Simulation summary

| Crystal | Space group | Case | Method | Result |
|---|---|---|---|---|
| Cs2YAgF6 | Fm-3m | +4.5% biaxial strain in the (110) plane | DFT (PBE) | energy relative to the unstrained cell 10.49 meV/atom; mean in-plane stress, positive in tension 1.732 GPa |
| ordered CdS0.5Se0.5 | P-4m2, No. 115 | (110) in-plane biaxial strain of -1.5% | DFT (LDA) | energy relative to the unstrained cell 1.826 meV/atom; mean in-plane stress, positive in tension -0.761 GPa |
| GePt3Si2Ti3 | P-62m, No. 189 | (0001) in-plane biaxial strain of +2% | DFT (PBEsol) | energy relative to the unstrained cell 10.21 meV/atom; mean in-plane stress, positive in tension 5.258 GPa |
| ordered In0.5Ga0.5Se | I222, No. 23 | +1% axial strain along [010] at fixed cross-section | MACE-MPA-0 (machine-learned potential) | energy relative to the unstrained cell 0.361 meV/atom; uniaxial stress, positive in tension 0.425 GPa |
| Na2HCl | R-3m | +0.5% biaxial strain in the (10-10) plane | DFT (PBE) | energy relative to the unstrained cell 0.101 meV/atom; mean in-plane stress, positive in tension 0.200 GPa |
| EuGe2-type CaSi2 | P-3m1 | -1.5% biaxial strain in the (11-20) plane | MACE-MPA-0 (machine-learned potential) | energy relative to the unstrained cell 3.545 meV/atom; mean in-plane stress, positive in tension -1.823 GPa |
| F3Lu | P-3c1, No. 165 | uniaxially strained by +2.4% along [0001] | MACE-MPA-0 (machine-learned potential) | energy relative to the unstrained cell 3.442 meV/atom; uniaxial stress, positive in tension 3.944 GPa |
| Ti2TaHfSi4 | Pmmm | +2% biaxial strain in the (001) plane, other dimensions held | PET-MAD-S 1.6 (machine-learned potential) | energy relative to the unstrained cell 10.29 meV/atom; mean in-plane stress, positive in tension 5.059 GPa |
| Ge9Si7 | Pm | +2.4% biaxial strain in the (100) plane, other dimensions held | CHGNet 0.3.0 (machine-learned potential) | energy relative to the unstrained cell 8.762 meV/atom; mean in-plane stress, positive in tension 2.568 GPa |
| CdHgSTe | P3m1, No. 156 | (0001) in-plane biaxial strain of -1.5% | SevenNet-l3i5 (machine-learned potential) | energy relative to the unstrained cell 2.790 meV/atom; mean in-plane stress, positive in tension -0.955 GPa |
| YInN2 | P4/mmm | +2% uniaxial strain along [110] | PET-MAD-S 1.6 (machine-learned potential) | energy relative to the unstrained cell 3.950 meV/atom; uniaxial stress, positive in tension 4.425 GPa |
| rutile CoF2 | - | (001) in-plane biaxial strain of +1.6% | SevenNet-l3i5 (machine-learned potential) | energy relative to the unstrained cell 2.220 meV/atom; mean in-plane stress, positive in tension 1.780 GPa |